Calculated properties

formula, case, method, remark, ⁷⁵As nuclear quadrupole coupling constant [MHz], spin-up minus spin-down electron count in the atom's Voronoi cell [electrons]
zinc-blende GaAs, "Si–vacancy complex (Si_As–V_Ga), charge -1, spin 1/2, about Cs symmetry, nucleus: As with 4 Ga at 2.45 to 2.47 Å, 3.99 Å from the atom with the most spin, mean of 2 alike", DD-PBE0 on HSE06 geometries, this charge is never the stable one, 16.4, 0.044